First-principles data

An Os-for-Zr substitution in baddeleyite (zirconium(IV) oxide) (charge +2, spin 1, about C1 symmetry, nucleus: O with 1 Os at 2.09 Å, 3 Zr at 2.23 to 2.34 Å and 2 O at 2.38 to 2.39 Å, 2.09 Å from the atom with the most spin) was studied in HSE, where its principal component of A(¹⁷O) with the smallest absolute value equals -0.95 MHz, its ¹⁷O A-tensor eigenvalue of intermediate magnitude equals -4.01 MHz, its ¹⁷O A-tensor eigenvalue of largest magnitude equals 8.32 MHz and its core-polarization contribution to the ¹⁷O isotropic hyperfine coupling constant equals -0.80 MHz. A Mn-for-Hf substitution in hafnium(IV) silicate (space group I41/amd, #141) (charge 0, spin 3/2, about C2v symmetry, nucleus: O with 1 Si at 1.64 Å, 1 Mn at 2.10 Å and 1 Hf at 2.27 Å, 2.1 Å from the atom with the most spin, mean of 2 alike) was studied in HSE, where its principal component of A(¹⁷O) with the smallest absolute value equals -1.00 MHz, its ¹⁷O A-tensor eigenvalue of intermediate magnitude equals -6.29 MHz, its ¹⁷O A-tensor eigenvalue of largest magnitude equals -6.68 MHz and its core-polarization contribution to the ¹⁷O isotropic hyperfine coupling constant equals -0.46 MHz. An Ag-for-In substitution in bixbyite diindium trioxide (charge -1, spin 1/2, on the In site with 6 O at a mean 2.19 Å, about C2 symmetry, nucleus: O with 1 Ag at 2.12 Å and 3 In at 2.15 to 2.20 Å, 2.12 Å from the atom with the most spin, mean of 2 alike) was studied in HSE, where its principal component of A(¹⁷O) with the smallest absolute value equals -38.5 MHz, its ¹⁷O A-tensor eigenvalue of intermediate magnitude equals -38.6 MHz, its ¹⁷O A-tensor eigenvalue of largest magnitude equals -107 MHz and its core-polarization contribution to the ¹⁷O isotropic hyperfine coupling constant equals 19.2 MHz. A defect pair of a Nb-for-Hf substitution and a Si-for-Hf substitution in monoclinic hafnium(IV) oxide (space group P21/c, #14) (charge -2, spin 1/2, about C1 symmetry, nucleus: O with 1 Si at 1.68 Å and 2 Hf at 2.11 to 2.19 Å, 4.43 Å from the atom with the most spin) was studied in HSE (remark: may be spin-contaminated), where its principal component of A(¹⁷O) with the smallest absolute value equals 53.8 MHz, its ¹⁷O A-tensor eigenvalue of intermediate magnitude equals 55.6 MHz, its ¹⁷O A-tensor eigenvalue of largest magnitude equals 80.8 MHz and its core-polarization contribution to the ¹⁷O isotropic hyperfine coupling constant equals -5.30 MHz.